First-principles data

formula, space group, method, formation enthalpy [eV/atom], measured
Au1 Ca1 Cd1, Pnma, r²SCAN, -0.68, -
Sn1 V3, Cmcm, r²SCAN, -0.10, "Sn1 V3 (cubic, Pm-3n): formation enthalpy -66.9 kJ/mol, or -0.173 eV/atom (298 K)"
Co2 Ni1 V1, R-3m, PBEsol, -0.24, -
Cs2Zn3S4, Ibam, r²SCAN, -1.17, -
Hg1 P2, P6_3/mmc, r2SCAN+rVV10, 0.04, -
PdGe2, Pnnm, r2SCAN+rVV10, -0.19, -
CuInSeS, Cc, r²SCAN, -0.60, -
Al3 Cu1 Hf2, R-3m, vdW-DF-cx, -0.44, -